Calculated properties

HfGeO4 [No. 65] / DFT-PBE / direction-averaged hole mass mh (harmonic mean) 1.728 m0 / shear modulus (VRH average) 110.2 GPa / Hill Young's modulus EH 281.0 GPa / νH 0.275 / vL (polycrystal) 6.768 km s⁻¹
MgSnTa2O8 [Amm2] / DFT-PBE / direction-averaged hole mass mh (harmonic mean) 1.519 m0
Eu3Ir3Sb4 [No. 220] / PBE+U / lattice parameter a 10.01 angstrom
ordered W0.5Mo0.5SeTe [No. 156] / optB88-vdW (remark: doubtful: it includes the strain energy of another functional's geometry) / formation energy -0.30 eV per atom
Eu4Au9Cd13 [P-6m2] / PBE+U / net spin moment 1.10 Bohr magnetons per atom
Zr3GeO8 [No. 47] / DFT (LDA) (remark: doubtful) / conduction-band effective mass 0.97 m0
ordered In0.5Al0.5P0.5As0.5 [No. 25], (001) in-plane biaxial strain of -1.2% / DFT-PBEsol / calculated bandgap energy 0.80 eV
rutile-type VF2, (001) in-plane biaxial strain of +0.5% / HSE03 / maximum site-projected spin moment 2.732 Bohr magnetons